Zn2NiCa [Cmcm, no. 63] / DFT-r2SCAN / interband ε2 (0.5 eV): 70 / interband ε2 (0.75 eV): 40 / interband ε2 (1 eV): 37 / interband ε2 (1.25 eV): 22 / interband ε2 (1.5 eV): 19 / interband ε2 (2 eV): 13
Sc6CoIn2 [P-62m] / DFT-r2SCAN / interband ε2 (0.5 eV): 39 / interband ε2 (0.75 eV): 23 / interband ε2 (1 eV): 27 / interband ε2 (1.25 eV): 22 / interband ε2 (1.5 eV): 20 / interband ε2 (2 eV): 15
InCuEr [P-62m, no. 189] / DFT-r2SCAN / interband ε2 (0.5 eV): 23 / interband ε2 (0.75 eV): 42 / interband ε2 (1 eV): 36 / interband ε2 (1.25 eV): 31 / interband ε2 (1.5 eV): 30 / interband ε2 (2 eV): 15
SnGaMg2 [P4/mmm, no. 123] / DFT-r2SCAN / interband ε2 (0.5 eV): 130 / interband ε2 (0.75 eV): 50 / interband ε2 (1 eV): 33 / interband ε2 (1.25 eV): 15 / interband ε2 (1.5 eV): 9.5 / interband ε2 (2 eV): 16
La2Pt4GaAs3 [P-4m2] / DFT-r2SCAN / interband ε2 (0.5 eV): 61 / interband ε2 (0.75 eV): 32 / interband ε2 (1 eV): 22 / interband ε2 (1.25 eV): 13 / interband ε2 (1.5 eV): 12 / interband ε2 (2 eV): 16
Ir5Sc3Si2 [P4/mbm, no. 127] / DFT-r2SCAN / interband ε2 (0.5 eV): 41 / interband ε2 (0.75 eV): 16 / interband ε2 (1 eV): 11 / interband ε2 (1.25 eV): 9.9 / interband ε2 (1.5 eV): 16 / interband ε2 (2 eV): 15
Sc2La2O [P4/mmm, no. 123] / DFT-r2SCAN / interband ε2 (3 eV): 9.9 / interband ε2 (5 eV): 4.4
Ga2InAu3 [P21/m, no. 11] / DFT-r2SCAN / interband ε2 (3 eV): 9.0 / interband ε2 (5 eV): 4.0
AgCuMg6 [I4/mmm, no. 139] / DFT-r2SCAN / interband ε2 (0.5 eV): 26 / interband ε2 (0.75 eV): 26 / interband ε2 (1 eV): 60 / interband ε2 (1.25 eV): 55 / interband ε2 (1.5 eV): 33 / interband ε2 (2 eV): 18
Ti5AuSb3 [P63/mcm] / DFT-r2SCAN / interband ε2 (3 eV): 11 / interband ε2 (5 eV): 11
PdRhNi2 [I4/mmm, no. 139] / DFT-r2SCAN / interband ε2 (3 eV): 12 / interband ε2 (5 eV): 4.7
ScNiPtAl [F-43m] / DFT-r2SCAN / interband ε2 (0.5 eV): 153 / interband ε2 (0.75 eV): 73 / interband ε2 (1 eV): 33 / interband ε2 (1.25 eV): 26 / interband ε2 (1.5 eV): 15 / interband ε2 (2 eV): 10
ZrNb5 [Cmmm] / DFT-r2SCAN / interband ε2 (0.5 eV): 107 / interband ε2 (0.75 eV): 52 / interband ε2 (1 eV): 32 / interband ε2 (1.25 eV): 20 / interband ε2 (1.5 eV): 18 / interband ε2 (2 eV): 16
Ag2Pd3Sr [P6/mmm, no. 191] / DFT-r2SCAN / interband ε2 (0.5 eV): 14 / interband ε2 (0.75 eV): 14 / interband ε2 (1 eV): 25 / interband ε2 (1.25 eV): 28 / interband ε2 (1.5 eV): 27 / interband ε2 (2 eV): 17
Pd6RuTa2 [C2/m, no. 12] / DFT-r2SCAN / interband ε2 (0.5 eV): 81 / interband ε2 (0.75 eV): 56 / interband ε2 (1 eV): 40 / interband ε2 (1.25 eV): 41 / interband ε2 (1.5 eV): 35 / interband ε2 (2 eV): 26
AuAgYSi2 [I-4m2, no. 119] / DFT-r2SCAN / interband ε2 (3 eV): 16 / interband ε2 (5 eV): 8.7
MoHf5N6 [C2/m, no. 12] / DFT-r2SCAN / interband ε2 (3 eV): 6.3 / interband ε2 (5 eV): 3.8
WCaB4 [P6/mmm, no. 191] / DFT-r2SCAN / interband ε2 (0.5 eV): 40 / interband ε2 (0.75 eV): 37 / interband ε2 (1 eV): 31 / interband ε2 (1.25 eV): 25 / interband ε2 (1.5 eV): 20 / interband ε2 (2 eV): 13
SnPt6Hf [P4/mmm, no. 123] / DFT-r2SCAN / interband ε2 (3 eV): 21 / interband ε2 (5 eV): 10
IrTi6N4 [Cmcm, no. 63] / DFT-r2SCAN / interband ε2 (3 eV): 11 / interband ε2 (5 eV): 8.7
ZnAu4MgSc2 [R-3m, no. 166] / DFT-r2SCAN / interband ε2 (3 eV): 8.9 / interband ε2 (5 eV): 8.2
InMg5Sr6 [Cmmm, no. 65] / DFT-r2SCAN / interband ε2 (0.5 eV): 64 / interband ε2 (0.75 eV): 25 / interband ε2 (1 eV): 14 / interband ε2 (1.25 eV): 13 / interband ε2 (1.5 eV): 12 / interband ε2 (2 eV): 13
Ga2Pd4FeMn [P4/mmm, no. 123] / DFT-r2SCAN / interband ε2 (0.5 eV): 42 / interband ε2 (0.75 eV): 35 / interband ε2 (1 eV): 17 / interband ε2 (1.25 eV): 13 / interband ε2 (1.5 eV): 9.6 / interband ε2 (2 eV): 11
Mg4PtSi2 [R-3m] / DFT-r2SCAN / interband ε2 (3 eV): 17 / interband ε2 (5 eV): 5.9